DFT results

[ωB97M-V//ωB97X-D3(BJ)] gaseous PdH, name: palladium monohydride: Pd 4d share of the orbital emptied by vertical ionization = 38 %, H 1s share of the orbital emptied by vertical ionization = 35 %, Pd 5s share of the orbital emptied by vertical ionization = 16 %, share of the orbital emptied by vertical ionization that lies outside the free atoms' occupied shells = 11 %, root-mean-square radius of the orbital emptied by vertical ionization = 1.5 Å